Simulation summary

Calculations on Si2GeSn (space group Pmm2) ((001)-plane biaxial strain: -2.4%, cell clamped out of plane) with DFT-PBE yield a mean distance to the closest neighbouring atom of 2.432 Å, a shortest Ge nearest-neighbour distance of 2.418 Å and a distance from germanium to the furthest atom in its first coordination sphere of 2.593 Å.